Simulation summary

r²SCAN gives TlNbO3 [R3m] a theoretical electronic band gap of 1.76 eV.
HSE gives LiAs<sub>3</sub>O<sub>8</sub> [P2<sub>1</sub>/c] a theoretical electronic band gap of 3.01 eV.
HSE predicts that NaBaTiTaO6 [F-43m] has a theoretical electronic band gap of 3.37 eV.
HSE predicts that SrB2S4 [R-3] has a theoretical electronic band gap of 3.94 eV.
HSE gives Cs3K3Mg5F16 [I4mm] a theoretical electronic band gap of 8.57 eV.
r²SCANh predicts that Bi<sub>4</sub>Ge<sub>5</sub>RuO<sub>18</sub> [P1] has a theoretical electronic band gap of 2.36 eV.
r²SCAN predicts that Li<sub>2</sub>CaNi<sub>3</sub>O<sub>8</sub> [P4<sub>3</sub>32] has a theoretical electronic band gap of 1.30 eV.
HSE predicts that HgAsO3I [P-1] has a theoretical electronic band gap of 2.31 eV.
DD-RSH-CAM with spin-orbit coupling predicts that ordered Mg<sub>0.5</sub>Zn<sub>0.5</sub>Te [I-42d] has a theoretical electronic band gap of 3.06 eV.
HSE gives CsAlTe<sub>2</sub> [I-42d] a theoretical electronic band gap of 2.99 eV.
HSE gives Mn<sub>2</sub>FeAl<sub>4</sub>Si<sub>2</sub> [I4/mmm] a theoretical electronic band gap of 1.78 eV.
HSE gives Sr<sub>11</sub>EuBi<sub>12</sub>Cu<sub>12</sub>S<sub>36</sub> [Pm] a theoretical electronic band gap of 1.72 eV.
HSE gives BeCHF<sub>2</sub> [P-3m1] a theoretical electronic band gap of 3.92 eV.
evGW0 predicts that LiMg<sub>3</sub>InTeSe<sub>4</sub> [P1] has a theoretical electronic band gap of 3.87 eV.
HSE predicts that CuZn<sub>2</sub>AlSi<sub>2</sub>O<sub>8</sub> [R3] has a theoretical electronic band gap of 2.42 eV.
r²SCAN+rVV10 gives Ti<sub>3</sub>Cu<sub>2</sub>ZnGa<sub>6</sub> [I4/mmm] a theoretical electronic band gap of 0.00 eV.